compound & symmetry & method & result \\
\hline
Cs2NaP7 & P21/c & r2SCAN+rVV10 & field gradient Vzz (Na) 0.76 ×10²¹ V/m²; field gradient's asymmetry (Na) 0.65; quadrupole coupling size (Na) 1.91 MHz; highest NQR line (Na) 1.02 MHz \\
SrNiIn3 & Pnma & r²SCAN & field gradient Vzz (Sr) 3.01 ×10²¹ V/m²; field gradient's asymmetry (Sr) 0.86; quadrupole coupling size (Sr) 22.2 MHz; highest NQR line (Sr) 3.46 MHz; field gradient Vzz (Ni) 1.64 ×10²¹ V/m²; field gradient's asymmetry (Ni) 0.09 \\
Ta₈VGa₂ & C2/m & r²SCAN & field gradient Vzz (V) 5.15 ×10²¹ V/m²; field gradient's asymmetry (V) 0.32; quadrupole coupling size (V) 6.48 MHz; highest NQR line (V) 1.37 MHz; field gradient Vzz (Ga) 1.00 ×10²¹ V/m²; field gradient's asymmetry (Ga) 0.60 \\
CaCoAs & P4/nmm & r²SCAN & field gradient Vzz (Ca) 0.85 ×10²¹ V/m²; field gradient's asymmetry (Ca) 0.71; quadrupole coupling size (Ca) 0.842 MHz; highest NQR line (Ca) 0.171 MHz; field gradient Vzz (Co) 5.88 ×10²¹ V/m²; field gradient's asymmetry (Co) 0.50 \\
Y₄MgGe₄ & Pnma & r²SCAN & field gradient Vzz (Mg) -0.97 ×10²¹ V/m²; field gradient's asymmetry (Mg) 0.96; quadrupole coupling size (Mg) 4.65 MHz; highest NQR line (Mg) 1.24 MHz \\
CsGaNpBr₆ & P312 & r2SCAN+U & field gradient Vzz (Cs) -1.70 ×10²¹ V/m²; field gradient's asymmetry (Cs) 0.00; quadrupole coupling size (Cs) 0.141 MHz; highest NQR line (Cs) 0.030 MHz; field gradient Vzz (Ga) 0.41 ×10²¹ V/m²; field gradient's asymmetry (Ga) 0.00 \\
Ti₅Fe₄Ga & P4/mmm & r²SCAN & field gradient Vzz (Ga) -2.91 ×10²¹ V/m²; field gradient's asymmetry (Ga) 0.00; quadrupole coupling size (Ga) 12.0 MHz; highest NQR line (Ga) 6.02 MHz \\
CaYPt₂In₄ & Amm2 & r²SCAN & field gradient Vzz (Ca) 3.03 ×10²¹ V/m²; field gradient's asymmetry (Ca) 0.93; quadrupole coupling size (Ca) 2.99 MHz; highest NQR line (Ca) 0.581 MHz; field gradient Vzz (Y) 8.92 ×10²¹ V/m²; field gradient's asymmetry (Y) 0.86 \\
Nb₄SnB₂P & P6̄m2 & r²SCAN & field gradient Vzz (Sn) -27.8 ×10²¹ V/m²; field gradient's asymmetry (Sn) 0.00; field gradient Vzz (B) 0.02 ×10²¹ V/m²; field gradient Vzz (P) -1.58 ×10²¹ V/m²; field gradient's asymmetry (P) 0.00 \\
PdAg4Au5 & P4/mmm & r²SCAN & field gradient Vzz (Pd) 0.31 ×10²¹ V/m²; field gradient's asymmetry (Pd) 0.00; quadrupole coupling size (Pd) 4.99 MHz; highest NQR line (Pd) 1.50 MHz \\
PdCuZn & P2₁/m & r²SCAN & field gradient Vzz (Pd) 1.34 ×10²¹ V/m²; field gradient's asymmetry (Pd) 0.63; quadrupole coupling size (Pd) 21.3 MHz; highest NQR line (Pd) 6.00 MHz; field gradient Vzz (Cu) -1.09 ×10²¹ V/m²; field gradient's asymmetry (Cu) 0.43 \\
BaCaSnBr₆ & P4₂nm & r2SCAN+rVV10 & field gradient Vzz (Ba) 3.89 ×10²¹ V/m²; field gradient's asymmetry (Ba) 0.33; quadrupole coupling size (Ba) 22.2 MHz; highest NQR line (Ba) 11.3 MHz; field gradient Vzz (Ca) -0.65 ×10²¹ V/m²; field gradient's asymmetry (Ca) 0.21 \\